| Crystal | Space group | System | Theory | Remark | Mean electron mass [m_e] | measured |
|---|---|---|---|---|---|---|
| MoSeTe | P-6m2 | - | DFT-LDA | doubtful | 0.47 | - |
| orthorhombic BaSrHf2O6 | Imm2 | strained +3.38% in shear between [100] and [010] | DFT (PBEsol) | - | 0.57 | - |
| monoclinic Ge6SeTe5 | Cm | (001) biaxial strain, ε = -2% | SCAN | - | 0.21 | - |
| hexagonal InGaAlP3 | P63mc | - | DFT (PBEsol) | doubtful | 0.13 | - |
| monoclinic BaCdOSe | Pm | with the lattice vectors of BaHgOSe | r2SCAN meta-GGA | - | 0.32 | - |
| Cd5SeTe4 | I-4 | - | GLLB-SC | - | 0.09 | - |
| InAg7S4 | C2/m | - | DFT (PBEsol) | - | 0.18 | - |
| alpha-PbO2-type TiO2 | - | +1.6% uniaxial strain parallel to [001] | LAK | doubtful | 2.04 | unstrained TiO2 (anatase, I41/amd): electron mass 1 m_e (approximate) |